With r2SCAN+rVV10, we obtain for the (11-20) surface plane of lithium molybdenum carbide (LiMoC2) in R-3m (d_slab = 9.2 Å) a WF of 4.66 eV.
Calculations on indium gallium arsenide (In4GaAs5) in Imm2 with MACE-MPA-0+D3(BJ) (machine-learned potential) yield a bulk modulus of 59 GPa.
With MS2, we obtain for CsCl-type muriate of potash a computed Eg^dir of 5.739 eV. As measured, KCl (Fm-3m) has a band gap of 8.4 eV (direct).
Calculations on the (010) surface plane of magnesium cadmium telluride (MgCd2Te3) in Imm2 (d_slab = 13.7 Å) with DFT (PBEsol) yield an electron affinity χ of 3.96 eV.
With PBE+rVV10L, we obtain for intermetallic Y3FeCu in P6_3/m a net magnetic moment μ of 0.03 μB per atom.
With PBE+D3(BJ), we obtain for a two-dimensional crystal of Nb2S3Te in Pmn2_1 (1-layer-thick film) a cleavage energy of 0.55 J m⁻².
Calculations on SnSiO4 in I4_1/amd with DFT (PBE) (remark: doubtful: it includes the strain energy of another functional's geometry) yield an E_f of -2.03 eV atom⁻¹.
With DFT (LDA), we obtain for MoSeTe in P-3m1 an electron band mass of 0.59 m_e.
With PBE+D3(BJ), we obtain for the (11-20) surface plane of GaInPSb in P3m1 (d_slab = 8.5 Å) a computed energy gap of 0.97 eV.
Calculations on ZnAl4HfN6 in Cm with DFT (PBE) (remark: doubtful: it includes the strain energy of another functional's geometry) yield an E_f of -1.26 eV atom⁻¹.
With DFT (PBE), we obtain for SnSi3O8 in Pmmm a volume of 9.2 Å³ per atom.
With SCAN, we obtain for the (11-20) surface plane of gallium aluminum arsenide (Ga2AlAs3) in P3m1 (d_slab = 4.1 Å) (remark: doubtful: it includes the strain energy of another functional's geometry) a γ_surf of 0.61 J m⁻².
Calculations on the neutral point defect O_i in wurtzite aluminum monophosphide in P6_3mc (48-atom simulation cell) with DFT (PBEsol) yield a maximum host-atom displacement of 0.430 Å.
With RPBE, we obtain for Au substituting for Mg in K2NiF4-type Rb2MgF4 in I4/mmm (1 in 5) a computed largest spacing between adjacent energy levels near the Fermi level of 2.991 eV and a computed energy gap between occupied and unoccupied states of 0.664 eV.
With SevenNet-0+D3(BJ) (machine-learned potential), we obtain for the neutral point defect O_i in La2Si3O9 in P6_3/m (28-site supercell, all Δμ = 0 relative to the elemental phases) a formation enthalpy of 1.42 eV.
With DFT (LDA), we obtain for the (110) surface of diamond cubic Si in Fd-3m (3.8 Å film, hydrogen-capped) an electron affinity χ of 3.15 eV.
Calculations on a two-dimensional crystal of Mo3S4SeTe in Cm (N = 2 layers) with r2SCAN+D3(BJ) yield a cleavage energy of 0.46 J m⁻².
With PET-OMAD-S (machine-learned potential), we obtain for the (010) surface plane of alpha-plumbous fluoride (d_slab = 3.9 Å) a γ_surf of 0.22 J m⁻².
With PBEsol+D3, we obtain for the (11-20) surface plane of hexagonal dilithium peroxide in P6_3/mmc (d_slab = 7.9 Å) a valence band maximum below the vacuum level of 4.52 eV.
Calculations on Ga5P2Sb3 in Imm2 with PET-MAD-S 1.6 (machine-learned potential) yield a bulk modulus of 58 GPa.
Calculations on manganous sulfide in R-3m with PBE+U yield a largest atomic spin magnetic moment of 4.457 Bohr magnetons. As measured, MnS (α, Fm-3m) has an ordered moment of 5 μB (for Mn, 4.2 K).
With DFT (PBEsol), we obtain for the (11-20) surface plane of intermetallic CaIn2 in P6_3/mmc (d_slab = 9.7 Å) a computed energy gap of 0.00 eV.
With revPBE, we obtain for a neutral Sb vacancy (site 3 of 3) in a sheet of ScSb3Se2Te4 (20-atom cell, from the pure elements) (remark: doubtful: it includes the strain energy of another functional's geometry) a formation enthalpy of 1.23 eV.
Calculations on the (100) surface plane of MnP-type palladium monosilicide (d_slab = 11.2 Å) with DFT (r2SCAN) (remark: doubtful: it includes the strain energy of another functional's geometry) yield a γ_surf of 1.66 J m⁻².
Calculations on NiPtGeSi in Pm with DFT (PBE) yield a density of electronic states g(E) within roughly 0.4 eV on either side of the Fermi level of 0.330 states/eV per atom and a Ni2GeSi–Pt2GeSi mixing energy (P21/m endmembers as reference) of 10.35 meV per atom.
Calculations on the neutral point defect Cr_i in chromium silicon tritelluride in R-3 (30-site supercell, all Δμ = 0 relative to the elemental phases) with rev-vdW-DF2 yield a formation enthalpy of 1.44 eV.
Calculations on the (010) surface plane of orthorhombic barium dichloride (d_slab = 9.3 Å) with PET-OMat-S+D3(BJ) (machine-learned potential) yield a γ_surf of 0.38 J m⁻².
Calculations on double perovskite TiLa2MgO6 with DFT (PBE) yield a minimum nearest-neighbour distance of 1.974 Å.
Calculations on a neutral Mg-on-Zn antisite in MgZn2O3 in I-4m2 (under -2.4% of biaxial strain in the (001) plane, 30-atom cell, from the pure elements) with DFT (PBE) (remark: doubtful: it includes the strain energy of another functional's geometry) yield a formation enthalpy of -2.20 eV.
Calculations on NbTaAgLiO6 in C2 with hybrid DFT (HSE06) yield a computed energy gap of 3.86 eV.
With SevenNet-l3i5 (machine-learned potential), we obtain for phenacite-type trigermanium tetranitride an E_f of -0.09 eV atom⁻¹. As measured, Ge3N4 (phase not stated) has a formation enthalpy of -15.1 kcal/mol (298 K).
Calculations on the (11-20) surface plane of magnesium cadmium zinc oxide (MgCdZnO3) in P3m1 (d_slab = 9.4 Å) with HSE06@PBE yield a computed Eg^dir of 2.241 eV.